| Formula | System | Method | Remark | Result |
|---|---|---|---|---|
| gas-phase protolysis Pt(MeCp)(CH3)3 + HI → Pt(CH3)3I + MeCpH | MeCpH: 1-methylcyclopentadiene | r²SCAN-D4//ωB97X-D3(BJ) | the same calculation in ωB97M-V missed its lab check on activation energies | activation enthalpy at 298 K relative to the separated reactants on the singlet surface 32.7 kJ/mol |
| gas-phase reaction BiH2(NMe2) → BiH3 + MeN=CH2 | - | ωB97M-V//PBE0-D3(BJ) | not checked against measurements | enthalpy of activation at 298 K (one step) 265.2 kJ/mol; activation Gibbs energy ΔG‡ at 298 K and 1 bar for a single step 265 kJ/mol; activation Gibbs energy ΔG‡ at 500 K and 1 bar for a single step 265 kJ/mol; activation Gibbs energy ΔG‡ at 700 K and 1 bar for a single step 265 kJ/mol |
| gas-phase ligand exchange SiCl4 + SiH2Cl2 → SiHCl3 + SiHCl3 | - | PBE0-D3(BJ)//ωB97X-D3(BJ) | not checked against measurements | activation enthalpy at 298 K relative to the separated reactants on the singlet surface 164.7 kJ/mol |
| MoO2F2 + HI → MoO(OH)F2I (addition, gas phase) | - | ωB97M-V//ωB97X-D3(BJ) | not checked against measurements | activation enthalpy at 298 K relative to the separated reactants on the singlet surface 59.4 kJ/mol |
| gas-phase reaction AlH2(SMe) → AlH + MeSH | - | ωB97M(2)//PBE0-D3(BJ) | not checked against measurements; the program warned about an electronic state | enthalpy of activation at 298 K (one step) 272.8 kJ/mol |
| gas-phase reaction WF4 + SiH4 → WHF3 + SiH3F | - | PBE0-D3(BJ) | not checked against measurements; the products need a change of spin; oxidative addition wasn't searched | single-step enthalpy barrier at 298 K from separated reactants 44.1 kJ/mol; ΔS_act at 298 K, 1 bar (one step, reactants at infinite separation) -136 J/(mol K) |
| gas-phase reaction Ta(NtBu)H(NMe2)2 → Ta(NtBu)(NMe2) + HNMe2 | - | r²SCAN-D4//PBE0-D3(BJ) | not checked against measurements; the saddle lies below the separated products | enthalpy of activation at 298 K (one step) 238.7 kJ/mol |
| gas-phase reaction Ge2H6 + NH3 → GeH3(NH2) + GeH4 | - | CCSD(T)//PBE0-D3(BJ) | not checked against measurements; the barrier from the reactants' complex may be much higher | single-step enthalpy barrier at 298 K from separated reactants 187.2 kJ/mol |
| the gas-phase reaction HiPr-amd → CH3CH(CH3)NC(CH3)NC(CH3)CH3 + H2 | HiPr-amd: N,N'-diisopropylacetamidine | r²SCAN-D4//PBE0-D3(BJ) | the same calculation in ωB97M-V missed its lab check on main-group barriers | activation enthalpy at 298 K (one step) 194.5 kJ/mol |
| gas-phase reaction Sn(NEtMe)2 → Sn(NHMe)(NEtMe) + C2H4 | - | PBE0-D3(BJ) | not checked against measurements | enthalpy of activation at 298 K (one step) 256.8 kJ/mol; single-step entropy of activation, ΔS‡, at 298 K and 1 bar 1 J/(mol K) |
| gas-phase reaction MoOCl4 + Si(NH2)(OSiH3)3 → MoO(NHSi(OSiH3)3)Cl3 + HCl | second reactant: a molecular model of an amino group on oxide; surface modeled: silicon oxynitride | r²SCAN-D4//ωB97X-D3(BJ) | not checked against measurements | activation enthalpy at 298 K relative to the separated reactants on the singlet surface 14.8 kJ/mol |
| gas-phase formation of Ta(SiHCl2)F4 and HF from TaF5 and SiH2Cl2 by silylation | - | PW6B95-D3(BJ)//ωB97X-D3(BJ) | not checked against measurements; the saddle lies below the separated products | activation enthalpy at 298 K relative to the separated reactants on the singlet surface 163.1 kJ/mol |
| homogeneous gas reaction in which SiHCl3 and BCl3 swap ligands to yield SiCl4 and BHCl2 | - | CCSD(T)//ωB97X-D3(BJ) | not checked against measurements | activation enthalpy at 298 K relative to the separated reactants on the singlet surface 122.3 kJ/mol |
| gas-phase reaction GeCl3(OtBu) → GeCl3(OH) + Me2C=CH2 | - | PBE0-D3(BJ) | not checked against measurements | enthalpy of activation at 298 K (one step) 190.0 kJ/mol; single-step entropy of activation, ΔS‡, at 298 K and 1 bar 18 J/(mol K) |
| gas-phase reaction BCl2(O2CH) → BHCl2 + CO2 | - | CCSD(T)//PBE0-D3(BJ) | not checked against measurements | enthalpy of activation at 298 K (one step) 171.2 kJ/mol |
| gas-phase reaction Hf(CH3O)(MeCp)2(CH3) + cyclo[CH2SiH2CH2SiH2] → Hf(CH2SiH2CH2SiH2CH3)(CH3O)(MeCp)2 | second reactant: a molecular model of a carbosilane ring of two Si; surface modeled: a low-k organosilicate | r²SCAN-D4//ωB97X-D3(BJ) | not checked against measurements; another of the model's groups binds in the highest saddle, which may lie too low | activation enthalpy at 298 K relative to the separated reactants on the singlet surface 172.9 kJ/mol |
| the gas-phase reaction PH2(NH2) → PH + NH3 | - | PBE0-D3(BJ) | not checked against measurements; the products need a change of spin | enthalpy of activation at 298 K (one step) 232.8 kJ/mol; single-step entropy of activation, ΔS‡, at 298 K and 1 bar 1 J/(mol K) |
| the gas-phase reaction AlHCl2 → AlCl + HCl | - | ωB97M(2)//PBE0-D3(BJ) | the same calculation in ωB97M-V missed its lab check on main-group barriers | activation enthalpy at 298 K (one step) 296.1 kJ/mol |
| gas-phase reaction SiH3Me + NH3 → SiH2Me(NH2) + H2 | - | PBE0-D3(BJ) | not checked against measurements; the barrier from the reactants' complex may be much higher | single-step enthalpy barrier at 298 K from separated reactants 153.6 kJ/mol; ΔS_act at 298 K, 1 bar (one step, reactants at infinite separation) -132 J/(mol K) |
| gas-phase reaction GaMe2(NiPr2) → GaMe2(NHiPr) + propene | - | ωB97M-V//PBE0-D3(BJ) | not checked against measurements | enthalpy of activation at 298 K (one step) 272.7 kJ/mol; activation Gibbs energy ΔG‡ at 298 K and 1 bar for a single step 272 kJ/mol; activation Gibbs energy ΔG‡ at 500 K and 1 bar for a single step 272 kJ/mol; activation Gibbs energy ΔG‡ at 700 K and 1 bar for a single step 273 kJ/mol |
| the gas-phase protolysis Ga(CH3)3 + H2O2 → Ga(CH3)2(OOH) + CH4 | - | r²SCAN-D4//ωB97X-D3(BJ) | the same calculation in ωB97M-V missed its lab check on activation energies | activation enthalpy at 298 K relative to the separated reactants on the singlet surface 10.2 kJ/mol |
| the gas-phase reaction BH2(NHtBu) → BH + tBuNH2 | - | r²SCAN-D4//PBE0-D3(BJ) | not checked against measurements; the saddle lies below the separated products; the program warned about an electronic state | enthalpy of activation at 298 K (one step) 425.8 kJ/mol |
| gas-phase reaction Y(OtBu)3 + H2O → Y(OH)(OtBu)2 + tBuOH | - | r²SCAN-D4//PBE0-D3(BJ) | not checked against measurements; the saddle lies below the separated products; the reactants first form a complex; the barrier from the reactants' complex may be much higher | single-step enthalpy barrier at 298 K from separated reactants -89.3 kJ/mol |
| the gas-phase reaction Sn(hmds)2 + H2O → Sn(hmds)(OH) + SiMe3(NHSiMe3) | hmds: bis(trimethylsilyl)amido | ωB97M-V//PBE0-D3(BJ) | not checked against measurements; the reactants first form a complex; the barrier from the reactants' complex may be much higher | single-step enthalpy barrier at 298 K from separated reactants -16.6 kJ/mol; ΔG^‡ at 298 K, 1 bar for one step, referenced to isolated reactants 33 kJ/mol; ΔG^‡ at 500 K, 1 bar for one step, referenced to isolated reactants 67 kJ/mol; ΔG^‡ at 700 K, 1 bar for one step, referenced to isolated reactants 101 kJ/mol |